Simulation summary

[DFT (r2SCAN)] orthorhombic AgMg2InS4 (silver magnesium indium sulfide) (Cmmm), (2 0 1) facet: surface energy γ = 0.43 J/m^2